Simulation summary

We ran rev-vdW-DF2 on an adsorbed Pd6 cluster on the basal plane of monolayer 1T-HfS₂ (minimum-energy configuration found, non-reacted with the surface) (remark: the same calculation in r2SCAN+rVV10 missed its lab check; a larger cell may hold a lower, longer shape; rests on an intact structure that is metastable against reacting with the surface) and found that its fragmentation energy, N → 4 + 2 atoms, both fragments adsorbed is 0.00 eV.